DFT results

When BaSi₂B₂O₈ (Pnma) is calculated with DFT-r2SCAN, the formation energy per atom is -3.00 eV/atom. When a surface of H₃CO–Si(O)(O)–Si–CH₃ dimers at a strain of +1% is calculated with r²SCAN ΔSCF with a full core hole, the O 1s XPS peak shift is 0.33 eV and the ΔBE(Si 2p, left atom) is 2.54 eV. We ran DFT-r2SCAN on Li3P3O3N4 (P-6) and found that its net magnetization is 0.00 μB per atom. When AlGaNi₃Si (Cmcm) is calculated with a learned potential, on a structure that the potential relaxed and DFT didn't, the volume after relaxation with a machine-learning interatomic potential instead of DFT is 11.54 Å³ per atom, the energy of formation ΔEf from a machine-learned interatomic potential at the geometry optimized with that potential rather than DFT is -0.494 eV/atom and the ΔE_MLIP vs. competing phases (MLIP-relaxed, not DFT-relaxed) is 65 meV atom⁻¹. We ran DFT-r2SCAN on tetragonal YOF and found that its shear modulus μ is 57 GPa and its Young modulus is 149 GPa. When a (100)-oriented surface of bcc Th is calculated with DFT-r2SCAN, the workfunction is 2.94 eV. In experiments on Th (Fm-3m), the work function is 3.46 eV. We ran PET-MAD (on structures that it relaxed, not DFT) on a (202̄1)-oriented surface of Co₃Tc₃CaP₄ (P6̄m2) and found that its dissociative adsorption barrier of gas-phase N₂ (MLIP, on MLIP-relaxed structures) is 0.08 eV and its energy barrier for N₂(ads) dissociation from a machine learning force field (MLFF), with structures optimised by the same model is 1.36 eV. We ran DFT-r2SCAN on Ra3Ac4O9 (R3) and found that its formation energy per atom is -3.16 eV/atom. When a (011)-oriented surface of Zn₂NBr (Pna2₁) is calculated with r²SCAN+rVV10, the surface formation energy is 0.78 J/m². When Si(111) terminated with 2/3 F and 1/3 H under −1.5% strain is calculated with VASP (PBE), the grafting energy (ΔE_graft) is -0.576 eV per site, the ionization energy is 5.92 eV and the Eea is 5.49 eV. We ran DFT-r2SCAN on Cs₆LaScAs₄O₁₆ (C2/m) and found that its IIR of the most intense line is 2351 km/mol per formula unit, its ΣI_IR/V (all modes) is 33.54 km/mol per Å³, its fraction of the total IR intensity in the strongest line is 13 % and its ω_max(Γ) without LO-TO splitting is 887 cm-1. We ran r²SCAN+rVV10 on RePd (P-6m2) and found that its cell volume per atom is 14.4 Å³ per atom.